Computed values

HSE06-D3(BJ)//r2SCAN+rVV10 run on otherwise chlorine-covered, 2×1-reconstructed (001) surface of silicon, reaction C2H4(g) → C2H4* (addition to dangling bonds; one C atom bonds to each site) at the two atoms of one dimer (bare Si and bare Si), 2.36 nm² cell (remark: its k-points omit Γ, so the gap may be too wide) finished: calculated thin-slab Eg including surface states prior to reaction = 1.56 eV, highest occupied level of the slab relative to the vacuum level before the reaction = -6.32 eV, E_LUMO of the slab vs. vacuum (before the step) = -4.76 eV, calculated electronic gap of the thin slab model with its surface states in the TS structure = 1.70 eV, calculated post-reaction bandgap of the thin slab with surface states included and the products still adsorbed = 2.29 eV
HSE06-D3(BJ)//r2SCAN+rVV10 run on α-cristobalite SiO2(101) with 4.9 Si-H per nm², etch step (*O)3SiH + HF(g) + NH3(g) → (*O)3SiF + H2(g) + NH3(g) (HF replacing H, with NH3 as the proton's relay), 1.63 nm² cell (remark: the saddle covers only a later part of the step) finished: calculated thin-slab bandgap (transition state, surface states included) = 6.09 eV